Computed values

InSbO2 in R-3m by GGA-PBE (remark: doubtful) → density of states within about 0.2 eV of the Fermi energy 0.067 states/eV per atom